Simulation summary

According to r2SCAN, the 4H-SiC(0001̄)/ScNi₂ interface has an interface energy of 1.07 J/m².
According to r2SCAN, the Cd₂SeTe(001)/PdGe interface has an interface energy of 0.60 J/m².
According to r2SCAN, the InAlAs₂(110)/VPt₃ interface has an interface energy of 0.04 J/m².
According to r2SCAN, the AlN(0001)/Pt₃Si interface has an interface energy of 1.37 J/m².
According to r2SCAN, Zr3Ga2 on c-BN(110) has an interface energy of 2.71 J/m².
According to r2SCAN, the ZnS(001)/TiPt₈ interface has an interface energy of 1.09 J/m².
At the r2SCAN level, the 3C-SiC(001)/TiP interface shows an interface energy of 2.34 J/m².
At the r2SCAN level, MgAg on InP(001) shows an interface energy of 0.35 J/m².
According to r2SCAN, the diamond(001)/TaPt₂ interface has an interface energy of 4.30 J/m².
According to r2SCAN, the AlGaN₂(0001̄)/ZrZn interface has an interface energy of -0.59 J/m².
According to r2SCAN, the Ge(110)/NbC interface has an interface energy of 0.96 J/m².
According to r2SCAN, the AlGaN₂(101̄0)/In interface has an interface energy of 1.46 J/m².
At the r2SCAN level, Zr on AlN(10-10) shows an interface energy of 0.66 J/m².
At the r2SCAN level, the ZnO(0001)/Hf₂Ga₃ interface shows an interface energy of -3.25 J/m².
At the r2SCAN level, the InP(001)/Cd interface shows an interface energy of 0.43 J/m².
According to r2SCAN, TiIr3 on c-BN(001) has an interface energy of 3.81 J/m².